Calculated properties

Pb2Bi2Te5 [P-3m1, trigonal], r2SCAN lattice parameters and atomic positions
functional: LAK + Boltzmann transport with a constant mean free path
remark: the same calculation in r2SCAN missed its lab check; without dispersion, so weakly bound layers or chains may lie too far apart; its Fermi surface is small, so slight doping could change this greatly; it has a gap, or nearly one, in some functional, so may be no metal; so anisotropic that a polycrystal's value can lie far from the mean
single-band carrier concentration at 295 K from the absolute value of the mean R_H: 0.0228 ×10²² cm⁻³
ratio of Hall mobility to mean free path (in nm) at 295 K: 6.74 cm²/Vs

elementary step SiI2N(CH3)2* + * → N(CH3)2* + SiI2* on Si-terminated NbSi2(10-12)
functional: harmonic transition-state theory on r²SCAN+rVV10//rev-vdW-DF2
remark: the same calculation in rev-vdW-DF2 missed its lab check on barriers
200 °C forward rate constant, log10(k/s⁻¹): 7.5
300 °C forward rate constant, log10(k/s⁻¹): 8.5
400 °C forward rate constant, log10(k/s⁻¹): 9.2

amorphous In-Ga-Zn oxide (In:Ga:Zn = 3:1:2), O atom (bonded to 1 In and 3 Zn; 2.83 Å from the defect) at interstitial H (charge -1; as a hydroxyl; nearest metals Zn at 2.3 Å, Zn at 2.5 Å, In at 2.8 Å, In at 2.8 Å and Zn at 2.9 Å)
functional: HSE06 on r²SCAN geometries
remark: such values missed their lab check; a learned potential made the glass; it may ionize in a larger cell; metals trap two of the electrons, and in HSE06 such forms are almost never as stable as charge +1
C_Q (e²qQ/h) of ¹⁷O: 1.83 MHz

gas-phase ion-pair formation e⁻ + Co(MeCp)H → Co(MeCp)⁺ + H⁻ + e⁻
functional: B2GP-PLYP-D3(BJ)//ωB97X-D3(BJ)
remark: not checked against measurements
thermochemical onset at 0 K: 9.03 eV

hydroxylated alpha-Al2O3 (0001) surface with 15.3 bridging OH groups per square nanometre, reaction (O)2AlCl* + H2O → (O)2Al(OH)* + HCl (co-reactant's ligand exchange; following O-H* + AlCl3 → O-AlCl2* + HCl and then O-H* + O-AlCl2* → (O)2AlCl* + HCl; the grafted Al is bonded to two O and one OH of the surface), slab model with a 1.37 nm² lateral cell
functional: HSE06-D3(BJ)//r²SCAN+rVV10
remark: r2SCAN+rVV10 missed its lab check on barriers; the saddle may be that of another motion
activation energy from the adsorbed state: 0.62 eV
transition-state energy relative to the separated reactants: -0.03 eV
reverse barrier relative to an intermediate state: 0.28 eV
effective energy barrier including the desorption step (largest climb from any state to any later state): 1.29 eV

amorphous SiC:H dielectric whose H atomic fraction is 42% (represented by Si40C44H60), one NO molecule, site of lowest insertion energy in one supercell, nearest atom of the unperturbed glass 2.91 Å from its center, tightest contact O–H 2.60 Å
functional: PBE0-D3(BJ) on r²SCAN+rVV10 geometries
remark: not checked against measurements; the glass is a bond-switching model; the search can miss sites where the gas takes an electron or reacts
gas insertion energy E_ins (w.r.t. the free gas, negative for binding): -0.31 eV

the gas-phase dissociative ionization e⁻ + ZrF2(NH2) → ZrF2 + NH2⁺ + 2 e⁻
functional: CCSD(T)//ωB97X-D3(BJ)
remark: not checked against measurements; a ground state's spin is unsure
thermochemical onset at 0 K: 15.78 eV

free pair of neutral sulfur and krypton atoms, lowest electronic state found, relative to the separated-atom limit
functional: scalar-relativistic Hartree-Fock
remark: not checked against measurements
interaction potential at an internuclear distance of 0.5 Å: 1162.8 eV
interaction potential at an internuclear distance of 0.6 Å: 651.6 eV
interaction potential at an internuclear distance of 0.7 Å: 399.1 eV
interaction potential at an internuclear distance of 0.8 Å: 262.7 eV
interaction potential at an internuclear distance of 0.9 Å: 178.7 eV
interaction potential at an internuclear distance of 1 Å: 121.2 eV

gaseous Se(SiMe3)⁺, triplet, cation of: (trimethylsilyl)selenium
functional: ωB97X-D3(BJ)
ZPVE: 3.048 eV

bare TiN(100), Ta atom (bonded to 5 N, and to N of the surface) of intact adsorbed Ta(NMe2)5, coverage 0.86 per nm²
functional: r²SCAN+rVV10
min. Ta-N bond distance: 2.05 Å
maximum bond distance r_max(Ta–N): 2.37 Å
r(Ta_ads–N_surf): 2.22 Å
height along the surface normal, measured from the adsorbate-free slab's topmost heavy atom: 2.4 Å

α-quartz germanium oxide [P3121, trigonal], B-on-Ge substitution (BGe)
functional: DD-RSH-CAM
remark: the host's gap may be too wide; this method missed its lab check
(0/-1) thermodynamic transition level above the valence band edge: 4.26 eV
(0/-1) thermodynamic transition level below the conduction band edge: 4.40 eV

gaseous Mo(CO)(CNMe), name: carbonyl(methyl isocyanide)molybdenum
functional: ωB97M-V without VV10//ωB97X-D3(BJ)
remark: not checked against measurements; a ground state's spin is unsure
average static electronic dipole polarizability: 16.6 Å3

Al–O bond cleavage by H3PO4 in the aluminum silicate cluster model Al(OH)2(H2O)-OSi(OH)3 in aqueous solution, 3 extra explicit H2O, [etchant] = 1 M, incoming ligand coordinates to the metal first
functional: LC-ωPBE-D3(BJ)/SMD//B3LYP-D4
remark: this method missed its lab check; the change with temperature is unreliable; the metal has fewer neighbors than in many solids, so may react far more easily than its film; the metal may hold too few waters; ωB97M-V's barriers on metals are below measured ones; forms with a further bridge, which can be much lower, were left out
log10 of the per-bond transition state theory rate in s⁻¹ at 80 °C in 1 M etchant: 7.4
log10 of the per-bond transition state theory rate in s⁻¹ at 160 °C in 1 M etchant: 8.3

gaseous MnCl3, name: manganese trichloride
functional: ωB97X-D3(BJ)
ZPVE: 0.102 eV

LaNi [Cmcm, orthorhombic], after r2SCAN structural relaxation, unit cell with a < c < b
functional: DFT (PBEsol)
mean Fermi velocity v_F: 4.59 ×10⁵ m/s

perovskite SrTiO3 with 1 Ti replaced by Zr in a supercell of 4 formula units, pseudomorphic (001) film on LaNiO3, P4 phase, pseudocubic frame with a ≤ b
functional: PBEsol on r²SCAN+rVV10 geometries
remark: not checked against measurements; for one orientation of the dopants
⟨Z*_aa⟩ of Sr: 2.46 e
mean Sr BEC along b: 2.46 e
average c-axis Born charge of strontium: 2.69 e
⟨Z*_aa⟩ of Zr: 6.52 e
mean Zr BEC along b: 6.52 e
average c-axis Born charge of zirconium: 6.01 e